Calculated properties

MS2 predicts that La₂ScAlO₆ (space group No. 8) (remark: doubtful: it includes the strain energy of another functional's geometry) has a ΔE_mix vs. C2/m LaScO₃ and C2/m LaAlO₃ of 21.19 meV atom⁻¹.